{"formula": "Y2Ge3O9", "sg": "No. 176", "xc": "DD-r2SCANH with spin-orbit coupling", "DD-r²SCANH direct–fundamental gap difference Eg,dir − Eg [eV]": 0.13}
{"formula": "TeSeO4", "sg": "No. 46", "xc": "DD-r2SCANH with spin-orbit coupling", "DD-r²SCANH direct–fundamental gap difference Eg,dir − Eg [eV]": 0.16}